{"compound": "fluorite-type CoSi2", "space_group": "Fm-3m", "method": "PBEsol", "bulk elastic modulus [GPa]": 196, "lab value": "CoSi2 (Fm-3m): bulk modulus 158 GPa (298 K, 660 A film on Si(100), from fitted C11 and C12, Brillouin scattering)"}
{"compound": "cubic KHgTlTe", "space_group": "#216", "method": "PET-MAD-S 1.6 (machine-learned potential)", "bulk elastic modulus [GPa]": 20}
{"compound": "monoclinic TaSn2S4Se2", "space_group": "#8", "method": "rVV10", "bulk elastic modulus [GPa]": 31}
{"compound": "monoclinic Co3PtNi2", "space_group": "#12", "method": "PBEsol", "bulk elastic modulus [GPa]": 242}